When the CoFe₂Ni₃(11-20) surface (space group P-3m1, No. 164) (6.2 Å thin film) is calculated with HSE06, the computed band gap is 0.0 eV. When Li substituting for Mg (site 1 of 2) in Mg3Pt12Ag (space group P4/mmm) (1 in 6) is calculated with r²SCAN+SOC, the density of states within about 0.4 eV of the Fermi level is 0.751 states/eV per atom. We ran HSE06 on a neutral P-on-Ni antisite (site 1 of 3) in Ca2Ni4ZnP3 (space group P-4m2) (30-atom cell) and found that its density of states within about 0.4 eV of the Fermi level is 0.294 states/eV per atom. When Se₄Ti₅ (space group I4/m, No. 87) is calculated with HSE06, the computed band gap is 0.0 eV. When the ordered NaCl₀.₈Br₀.₂(0 1 0) surface (space group C2/m, No. 12) (4.0 Å thin film) is calculated with TASK (remark: doubtful: the result may have an error that comes from the set-up or the analysis), the computed smallest direct gap is 6.701 eV. When Br substituting for Cl in K4H3Cl (space group Cmmm) (1 in 8) is calculated with HISS, the computed widest gap near the Fermi level is 5.147 eV and the computed gap between filled and empty levels is 5.147 eV. When mercury on the zinc site (Hg_{Zn}) in O₆RuSr₂Zn (space group C2/m, No. 12) (1 in every 4 substituted) is calculated with GAM, the density of states within about 0.4 eV of the Fermi level is 0.360 states/eV per atom, the spin polarisation near the Fermi level is 84.49 %, the net spin moment of the cell is 8.001 μB and the largest spin moment on one atom is 1.408 μB. When MnRh₅Se₈ (space group I-4m2, No. 119) is calculated with PBEsol, the density of states within about 0.4 eV of the Fermi level is 0.513 states/eV per atom, the spin polarisation near the Fermi level is 7.25 % and the largest spin moment on one atom is 3.231 μB. We ran r2SCAN on a neutral barium-on-calcium antisite defect (Ba_{Ca}) (next to 3 Ba, 6 Ca and 3 Sr) in BaCa₄Sr₂ (space group P3m1, No. 156) (supercell of 28 atoms) and found that its largest shift of a host atom is 0.069 Å. When CaHgP₂Sr (space group Cmc2₁, No. 36) is calculated with vdW-DF3-opt1, the mean electron effective mass is 0.12 electron masses. We ran MS-B86bl on scandium on the molybdenum site (Sc_{Mo}) in WC-type MoN (Sc doping level: 25%) and found that its density of states within about 0.4 eV of the Fermi level is 0.273 states/eV per atom. We ran r²SCAN+SOC on a neutral V vacancy in Zr2V3W (space group R-3m) (24-atom cell, from the pure elements) and found that its formation energy is 2.8 eV. We ran r2SCAN on the HfO₈TiW₂(1 0 0) surface (space group Imm2, No. 44) (10.1 Å thin film) and found that its density of states within about 0.2 eV of the Fermi level is 0.298 states/eV per atom. When the Ca₃FeN₃(0 0 1) surface (space group Cmcm, No. 63) (12.4 Å thin film) is calculated with HISS, the net magnetic moment is 0.4 μB per atom. When a neutral In vacancy (site 5 of 5) in In5AlAs2Sb4 (space group Pmm2) (24-atom cell, from the pure elements) is calculated with r2SCAN (remark: doubtful: it includes the strain energy of another functional's geometry), the formation energy is -0.1 eV. We ran MS-PBEl on gadolinium on the titanium site (Gd_{Ti}) in rock-salt CTi (1 in every 16 substituted) and found that its density of states within about 0.4 eV of the Fermi level is 0.157 states/eV per atom, its spin polarisation near the Fermi level is 1.43 %, its net spin moment of the cell is 6.838 μB and its largest spin moment on one atom is 6.752 μB. When the CuO(1 0 0) surface (space group I4/m, No. 87) (10.3 Å thin film) is calculated with HSE06 (remark: doubtful: it includes the strain energy of another functional's geometry), the surface energy is 0.3 J/m². We ran r2SCAN on the C₂CrTa(1 1 0) surface (space group P4/mmm, No. 123) (10.8 Å thin film) and found that its computed band gap is 0.0 eV. We ran r²SCAN+D3(BJ) on a 2D form of HfSe₈TiV₂ (space group C2/m, No. 12) (layer count 1) and found that its work function is 5.7 eV. We ran BEEF-vdW on the CoFe₂Ni₂(10-11) surface (space group R-3m, No. 166) (8.6 Å thin film) and found that its work function is 4.8 eV. We ran PBEsol on a neutral gallium vacancy (V_{Ga}) (site 4 of 4) in AlGa₂P₃ (space group Cm, No. 8) (supercell size: 36 atoms, reference: pure elements) (remark: doubtful) and found that its formation energy is 4.5 eV. We ran LDA on a (100) film of Ru4Ir4Co (about 8 Å thick (on the ordered crystal's own axes), with Rh for the outermost Ir) and found that its net magnetic moment is 0.0 μB per atom. When the Au₂La₂Ni(0 1 0) surface (space group C2/m, No. 12) (8.0 Å thin film) is calculated with HSE06 (remark: doubtful: it includes the strain energy of another functional's geometry), the surface energy is 1.0 J/m². We ran r²SCAN+rVV10 on tin on the silicon site (Sn_{Si}) in Al₃PdSc₃Si₂ (space group P31m, No. 157) (1 in every 6 substituted) and found that its substitution energy is 0.8 eV. When Fe₃Ga₁₂Ni (space group Amm2, No. 38) is calculated with PBEsol, the density is 7.162 g/cm³, the mean distance to the nearest neighbour is 2.348 Å, the lattice constant a is 6.426 Å, the lattice constant b is 8.762 Å, the lattice constant c is 8.754 Å and the mean distance from Ni to its 9 nearest neighbours is 2.465 Å. We ran HSE12s on Ti3In3Al2 (space group P-62m) and found that its density of states within about 0.2 eV of the Fermi level is 0.620 states/eV per atom. When Ag₂HgS₄Sn (space group Pmn2₁, No. 31) is calculated with vdW-DF2, the computed gap between filled and empty levels is 0.048 eV. We ran SCAN+rVV10 on the Ta₂Ti₂Zn(1 0 0) surface (space group Fmmm, No. 69) (6.9 Å thin film) and found that its density of states within about 0.2 eV of the Fermi level is 1.363 states/eV per atom. When cadmium on the lead site (Cd_{Pb}) (6-fold site) in O₄Pb₃ (space group P4₂/mbc, No. 135) (1 in every 12 substituted) is calculated with r2SCAN, the lattice constant a is 8.771 Å, the lattice constant c is 6.714 Å, the mean distance from the doped site to its 6 nearest neighbours is 2.300 Å and the change in volume per atom is -1.740 %. We ran DSH on manganese on the cadmium site (Mn_{Cd}) in CCdN₂ (space group R-3m, No. 166) (Mn doping level: 6.25%) and found that its computed widest gap near the Fermi level is 4.398 eV, its computed gap between filled and empty levels is 4.398 eV, its net spin moment of the cell is 5 μB and its largest spin moment on one atom is 4.586 μB. We ran HSE03 on As₃Ra (space group C2/m, No. 12) and found that its density of states within about 0.4 eV of the Fermi level is 0.061 states/eV per atom. When AgAuLa₂Si₂ (space group C2/m, No. 12) is calculated with HSE06 (remark: doubtful: the cell and its end members may not have kept one structure), the energy of mixing from LaAuSi and LaAgSi in the P63/mmc structure is 3.035 meV/atom.